Computed values

ScGe2SbTe5 (P3m1), +1% biaxial strain in the (0001) plane / rev-vdW-DF2 / length of lattice vector a: 4.257 Å / unit-cell edge length c: 16.91 Å / mass density: 5.944 g/cm^3 / average nearest-neighbor distance: 2.940 Å / minimum distance from Sc to its nearest neighbors: 2.898 Å / maximum first-shell Sc–neighbour separation r_max: 3.023 Å
Ta3NbTi2C6 (C2), at 5 GPa / DFT-PBE / length of lattice vector a: 5.400 Å / b: 9.351 Å / unit-cell edge length c: 5.401 Å / mass density: 10.38 g/cm^3 / average nearest-neighbor distance: 2.184 Å / minimum distance from C to its nearest neighbors: 2.168 Å